DFT results

| crystal | system | functional | result |
|---|---|---|---|
| aluminium nitride | Zn$_{Al}$-Ca$_{Al}$ complex, charge 0, spin 1, about C1 symmetry | DFT-HSE06 | total aluminum spin population 0.00 electrons; total calcium spin population 0.09 electrons; total nitrogen spin population 1.90 electrons; total zinc spin population 0.02 electrons |
| theta-aluminium oxide | Mg$_{Al}$-Hf$_{Al}$ complex, charge -1, spin 1/2, on the Al site with 6 O at a mean 1.93 Å and the Al site with 6 O at a mean 1.93 Å, about C1 symmetry | r2SCAN on HSE06 geometries | total aluminum spin population 0.23 electrons; total hafnium spin population 0.41 electrons; total magnesium spin population 0.00 electrons; total oxygen spin population 0.37 electrons |